Within r2SCAN, FeRuRh2Ir4 (P4/mmm) is found to have a calculated band gap E_g of 0.00 eV. Within HSE06, tetragonal Mg2InTaN4 (I-42m) is found to have a calculated band gap E_g of 3.16 eV. Pr2Nb2O7Cl2 (C2/m) was studied in HSE06 (remark: 4f levels left out), where its calculated band gap E_g equals 4.01 eV. Within r2SCAN, orthorhombic Ca2Ag4Al5 (Fmmm) is found to have a calculated band gap E_g of 0.00 eV. Within HSE06, tetragonal YSnTe (P4/nmm) is found to have a calculated band gap E_g of 0.00 eV. Within HSE06, orthorhombic Na2Mg2FeH8 (Pbam) is found to have a calculated band gap E_g of 4.03 eV. Within HSE06, tetragonal ThSbTe (P4/nmm) is found to have a calculated band gap E_g of 0.00 eV. Within r2SCAN, Cr3Rh13 (Amm2) is found to have a calculated band gap E_g of 0.00 eV.